Formula  Symmetry  Functional  Result
FrSrAt3  Cmcm  r2SCAN+rVV10  mean Bader charge on francium atoms 0.80 e; mean Bader charge on strontium atoms 1.51 e; mean Bader charge on astatine atoms -0.77 e
Sc2PtAg  P4/mmm  DFT (r2SCAN)  mean Bader charge on scandium atoms 1.62 e; mean Bader charge on platinum atoms -1.92 e; mean Bader charge on silver atoms -1.32 e
lead hexafluorozirconate (PbZrF6)  Cmme  DFT (r2SCAN)  mean Bader charge on lead atoms 1.68 e; mean Bader charge on zirconium atoms 2.90 e; mean Bader charge on fluorine atoms -0.76 e
Tl3PuSb2Se6  C2/m  r2SCAN+rVV10  mean Bader charge on thallium atoms 0.54 e; mean Bader charge on plutonium atoms 1.71 e; mean Bader charge on antimony atoms 1.04 e; mean Bader charge on selenium atoms -0.90 e
SrMgIrGe2  I-4m2  DFT (r2SCAN)  mean Bader charge on strontium atoms 1.37 e; mean Bader charge on magnesium atoms 1.59 e; mean Bader charge on iridium atoms -1.33 e; mean Bader charge on germanium atoms -0.81 e
TaTe3  P21/m  r2SCAN+rVV10  mean Bader charge on tantalum atoms 1.38 e; mean Bader charge on tellurium atoms -0.46 e
Pu3SnC  Pm-3m  DFT (r2SCAN)  mean Bader charge on plutonium atoms 1.15 e; mean Bader charge on tin atoms -1.64 e; mean Bader charge on carbon atoms -1.82 e
Ca2FePtO6  P21/c  r2SCAN+U  mean Bader charge on calcium atoms 1.61 e; mean Bader charge on iron atoms 1.93 e; mean Bader charge on platinum atoms 1.75 e; mean Bader charge on oxygen atoms -1.15 e
La2AgAuSn2  P3m1  DFT (r2SCAN)  mean Bader charge on lanthanum atoms 1.54 e; mean Bader charge on silver atoms -0.67 e; mean Bader charge on gold atoms -1.19 e; mean Bader charge on tin atoms -0.60 e
C20H12CuN2O4  C2/c  r2SCAN+rVV10  mean Bader charge on nitrogen atoms -1.32 e; mean Bader charge on hydrogen atoms 0.09 e; mean Bader charge on copper atoms 1.15 e; mean Bader charge on carbon atoms 0.26 e; mean Bader charge on oxygen atoms -1.23 e
La3Pd2B2N3  I4/mmm  DFT (r2SCAN)  mean Bader charge on lanthanum atoms 1.73 e; mean Bader charge on palladium atoms -0.40 e; mean Bader charge on boron atoms 0.82 e; mean Bader charge on nitrogen atoms -2.01 e
Eu4AsSe3  I4/mmm  r2SCAN+rVV10  mean Bader charge on europium atoms 1.49 e; mean Bader charge on arsenic atoms -1.75 e; mean Bader charge on selenium atoms -1.41 e